DFT results

PBEsol run on Ta (tantalum) in #229, H atoms dispersed at random in the lattice interstices, concentration of 3.0 per 100 host sites finished: minimum H–H nearest-neighbor distance = 2.57 Å, minimum H–Ta nearest-neighbor distance = 1.90 Å, minimum Ta–Ta nearest-neighbor distance = 2.76 Å
PBEsol run on Co (cobalt) in #194, H atoms dispersed at random in the lattice interstices, c = 12.0/100 per lattice site, FM starting guess finished: minimum H–H nearest-neighbor distance = 2.46 Å, minimum H–Co nearest-neighbor distance = 1.73 Å, minimum Co–Co nearest-neighbor distance = 2.37 Å
PBEsol run on Ru (ruthenium) in #194, H atoms dispersed at random in the lattice interstices, concentration of 3.1 per 100 host sites finished: minimum H–H nearest-neighbor distance = 2.20 Å, minimum H–Ru nearest-neighbor distance = 1.89 Å, minimum Ru–Ru nearest-neighbor distance = 2.57 Å